DFT results

N₂H₄* dissociation to NH₂NH* + H* on PF₃/Mo(110) with 3.6 PF₃ species/nm², 1.12 nm² surface supercell
functional: harmonic transition-state theory on RPBE//rev-vdW-DF2
remark: the barrier may be too high, as the path starts above the reactants' lowest state
log10 of the forward rate coefficient in s⁻¹ at 200 °C: 5.1
log10 of the forward rate coefficient in s⁻¹ at 300 °C: 6.5
log10 of the forward rate coefficient in s⁻¹ at 400 °C: 7.4
log10 kb (s⁻¹ per site, unit coverages) at 300 °C: -3.8

Zr impurity at the (10-13) symmetric tilt boundary with [1-210] tilt axis in hexagonal close-packed Ru, most energetically favourable site, 1 impurity atom per 0.67 nm²
functional: r²SCAN
d_min(Zr-Ru) at the Zr solute: 2.74 Å
q_Bader of the Zr solute: 1.62 e
Zr solute Voronoi volume: 15.8 Å³

amorphous gallium zinc oxide with an atomic Ga:Zn ratio of 2:1, Ga atom (bonded to 5 O; to 4 O without the defect; 3.35 Å from the defect) at interstitial H (charge -1; as H on metal; nearest metals Ga at 1.6 Å, Zn at 1.8 Å, Zn at 3.0 Å, Ga at 3.4 Å and Ga at 3.4 Å)
functional: r²SCAN
remark: not checked against measurements; a learned potential made the glass; usually not the lowest form at this charge; without the cell's charged background, about 0.2 eV higher per unit of positive charge; with the core hole its sign may differ
initial-state Ga 1s core-level binding energy shift relative to the Ga average in the defect-free film: -0.37 eV
Ga 1s BE shift (initial state only, same atom, defective minus pristine): -0.28 eV

cobalt cluster (n = 6) on a bare RuAl(110) substrate, minimum-energy configuration found, non-reacted with the surface
functional: r2SCAN+rVV10
remark: this method missed its lab check; a larger cell may hold a lower, longer shape; the program warned about an electronic state; the slab's magnetism may be an artefact; a cluster changed between flat and heaped in this method
E_frag (4 + 2 atoms, fragments adsorbed): 1.22 eV

boron at the Σ5 (210)[001] symmetric tilt grain boundary in fcc gold, solute coverage of one atom per 0.76 nm²
functional: r²SCAN
remark: not checked against measurements
free surface segregation energy of an interstitial solute relative to bulk Au, solute left in place on cleaving (< 0 when bound): -0.84 eV

rutile O₂Sn, Os atom occupying a Sn lattice site, N↑ − N↓ equivalent to 3 μB at q = +1 and 2 μB at q = 0
functional: HSE
remark: such energies were too low in their lab check
vertical photoionization energy for electron emission from charge state 0: 1.40 eV
vertical PL energy, valence band hole captured by the defect at q = 0: 1.46 eV
vertical photoionisation energy for hole release from charge state +1: 2.84 eV

MoC (P-6m2), interstitial Pt
functional: r²SCAN
remark: not checked against measurements; it pushes an atom of C off its site
dissolution energy of Pt, referenced to bulk Pt: 9.85 eV

HfSiO₄ (amorphous), reaction Si-O + CH3OH → Si-OCH3 + H-O of one molecule with one Si-O bond, single site picked for low TS energy, d(Si–O) = 1.6 Å, attacked Si coordination 4 O, leaving O coordination 1 Si + 1 Hf, ∠Si–O–Hf = 151°
functional: r2SCAN+rVV10
remark: not checked against measurements; a learned potential made the glass; other bonds change too; the search is unsure in glasses with a metal
energy of the unreacted molecule adjacent to the bond vs. the isolated molecule and guest-free glass: -1.12 eV

amorphous In-Ga-Zn oxide (In:Ga:Zn = 1:1:2), O atom (of a hydroxyl; neighbours Ga at 1.85 Å (which has 4 O), Zn at 2.20 Å (4 O), In at 2.22 Å (5 O); H at 1.015 Å; 1.01 Å from the defect) at interstitial H (charge +1; as a hydroxyl; nearest metals Ga at 2.5 Å, In at 2.7 Å, Zn at 2.7 Å, Zn at 2.7 Å and Zn at 2.9 Å)
functional: r²SCAN
remark: not checked against measurements; a learned potential made the glass; without the cell's charged background, about 0.2 eV higher per unit of positive charge; with the core hole its sign may differ
initial-state O 1s core-level binding energy shift relative to the O average in the defect-free film: 0.90 eV
O 1s BE shift (initial state only, same atom, defective minus pristine): 1.37 eV

amorphous gallium zinc oxide with an atomic Ga:Zn ratio of 1:1, O atom (bonded to 3 Ga at 1.88 to 1.97 Å), no defects, quench #5
functional: r2SCAN with semicore states
remark: such values missed their lab check; a learned potential made the glass
¹⁷O C_Q: 5.88 MHz

gas-phase silylation Cu(iPr-amd) + Si2Cl6 → Cu(SiCl3) + SiCl3N(C(CH3)(NCH(CH3)2))(CH(CH3)2), iPr-amd: N,N'-diisopropylacetamidinate
functional: r2SCAN-D4//ωB97X-D3(BJ)
remark: not checked against measurements; the saddle lies below the separated products
H(TS) − H(separated reactants) at 298 K on the singlet (S = 0) surface: -125.4 kJ/mol

α-cristobalite SiO₂(101) with a single-silanol density of 4.9 nm⁻², band of the bend of OH bonded to Si (the lower in wavenumber of 2 such; one mode per cell) at the reacting site after the step O-SiH2I* + H2O → O-SiH2(OH)* + HI (earlier: SiH2I2 binds at O-H and loses I as HI), A_cell = 1.6 nm²
functional: rev-vdW-DF2
remark: such values missed their lab check in r2SCAN+rVV10; the product may have lower forms
harmonic vibrational wavenumber ν̃: 1021 cm⁻¹

amorphous multicomponent oxide with In, Ga and Zn cations in a mole ratio of 4:1:1, Ga atom (bonded to 4 O; to 5 O without the defect; 2.64 Å from the defect) at interstitial H (charge +1; as a hydroxyl; nearest metals Ga at 2.3 Å, Ga at 2.6 Å, In at 2.7 Å, Zn at 3.2 Å and In at 3.2 Å)
functional: r²SCAN
remark: not checked against measurements; a learned potential made the glass; without the cell's charged background, about 0.2 eV higher per unit of positive charge; with the core hole its sign may differ
initial-state Ga 1s core-level binding energy shift relative to the Ga average in the defect-free film: -0.28 eV
Ga 1s BE shift (initial state only, same atom, defective minus pristine): 0.00 eV

SiH3SiHSiH3 adsorbed on Si-terminated Mo3Si(110) precovered with 8.9 Si per nm², 1.35 nm² cell
functional: rev-vdW-DF2
remark: this method missed its lab check on clean surfaces; an adsorbate has partly split
change in adsorption energy relative to the clean surface (positive = weaker binding): 1.10 eV

Ruddlesden-Popper Ca4Zr3O10, (001) film at +2% biaxial strain, space group Pc, the ideal Ruddlesden-Popper cell's axes a ≤ b, single domain at 0 K and fixed strain
functional: r2SCAN+rVV10 with PBEsol's Born charges and ε∞
remark: not checked against measurements; the Ruddlesden-Popper cell can't hold tilts that may lower it
minimum eigenvalue of the total (electronic + ionic) dielectric tensor: 21.5
intermediate principal value of the static permittivity tensor: 32.1
largest principal static dielectric constant: 33.0

vacant N site close to the coherent, pseudomorphic Al₀.₅Ga₀.₅N/GaN(0001) interface, 4.2 Å into the GaN from interface 1, the Ga face, (0001), of GaN against Al0.5Ga0.5N, at a site bonded to 4 Ga, Fermi level at the VBM of GaN, against N2 molecules
functional: r²SCAN
remark: one site in one model; not checked against measurements
formation energy (q = +3): 2.01 eV
formation energy (q = +2): 1.94 eV
formation energy (q = +1): 1.83 eV
formation energy (q = 0): 4.26 eV
formation energy (q = -1): 6.85 eV